Computed values

Q: What does ωB97M-V//r²SCAN+rVV10 give for the reaction [C8H18O3P]* + Mo(CO)6 → [C8H18O3P]Mo(CO)5* + CO at a full inhibitor layer of octylphosphonic acid (bound by OctPO3H2 + OH* → PC8H18O3* + H2O; 4.1 per nm²), less one molecule per cell, on amorphous SiO2 with 4.1 OH per nm² (1.45 nm² cell) (remark: not checked against measurements; an unconfirmed saddle; one patch of a glass that a learned potential made; the reference layer relaxed to a lower form; the slab has a lower form)?
A: The transition-state energy relative to the separated reactants is 1.43 eV and the activation energy from the adsorbed state is 1.97 eV.